1. Ruddlesden-Popper distrontium iridium tetroxide, V(O)⁰ defect, O-rich chemical potentials: DFT-r2SCAN E_f 3.19 eV
2. TaMo2Ga2B4 (space group Pmma): DFT-r2SCAN shear elastic modulus 157 GPa, Young modulus 389 GPa
3. tetragonal NaIn3P2Te2 (space group P-4m2): DFT-r2SCAN V/N 31.4 Å³/atom
4. BiGa(BO3)2 (space group C2): r2SCAN+rVV10 density ρ 5.43 g/cm3, formation energy ΔEcp relative to the most competing phases 53 meV per atom, cohesive energy 5.71 eV/atom
5. orthorhombic Ba3AgCdS3F3(0 1 1) surface (space group C222): DFT-r2SCAN surface formation energy 0.55 J m⁻²
6. monoclinic K2LaTh5O11N (space group P21/m): DFT-HSE06 formation enthalpy -3.32 eV/atom
7. FeOCl-type titanium(III) oxychloride (space group Pmmn): DFT-HSE06 formation enthalpy -2.62 eV/atom; vs lab value: formation enthalpy = -180 kcal/mol (298 K)
8. orthorhombic Tc3Ge2As (space group Pnma): r2SCAN+rVV10 density ρ 9.45 g/cm3, cohesive energy 5.35 eV/atom, electronic DOS g(EF) 0.787 per eV per atom
9. monoclinic In3Se4S (space group Cm): r2SCAN+rVV10 formation energy ΔEcp relative to the most competing phases 79 meV per atom
10. hexagonal LiSrAs (space group P63/mmc): DFT-r2SCAN calculated bandgap energy 1.65 eV
11. tetragonal Mn2Pd9Br(0 0 1) surface (space group P-4m2), slab: large: RPBE RPBE-calculated hydrogen adsorption energy ΔE_H* -0.04 eV
12. monoclinic RbKVSeO5F (space group P21/c): DFT-r2SCAN B0 14 GPa
13. rhombohedral Ca2AuC8 (space group R-3m): DFT-r2SCAN density ρ 3.96 g/cm3, formation energy ΔEcp relative to the most competing phases 61 meV per atom, cohesive energy 6.39 eV/atom, electronic DOS g(EF) 0.30 per eV per atom
14. Pt3Ga2GeSi3 (space group Pmmn), (010) surface: DFT-r2SCAN surface formation energy 1.09 J m⁻²
15. orthorhombic Nb5VGe5 (space group I222): DFT-r2SCAN density ρ 8.24 g/cm3, formation energy ΔEcp relative to the most competing phases 24 meV per atom, cohesive energy 5.57 eV/atom, electronic DOS g(EF) 0.60 per eV per atom
16. monoclinic tantalum diselenide (space group C2/m): r2SCAN+D4 density ρ 8.36 g/cm3, formation energy ΔEcp relative to the most competing phases 25 meV per atom, electronic DOS g(EF) 0.41 per eV per atom; vs lab value: TaSe2 (2H, P63/mmc): density = 8.66 g/cm³